Computed values

1. clean W(110) surface, C atom (bonded to 3 H and C) of intact adsorbed EtOH, coverage 0.88 per nm²: RPBE ΔSCF on r2SCAN+rVV10 geometries (remark: its lab check passed, but had no case like this) core-level C 1s binding energy (from the Fermi level, calibrated to one measured line) 285.26 eV
2. gaseous trimethoxyborane (B(OMe)3), C atom (bonded to 3 H and O; one of 3 alike), isolated molecule: HSE06 ΔSCF on r2SCAN+rVV10 geometries core-level C 1s binding energy (from the vacuum level, calibrated to one measured line) 292.23 eV, core-level C 1s binding-energy shift (relative to C bonded to 4 H in gaseous CH4) 1.39 eV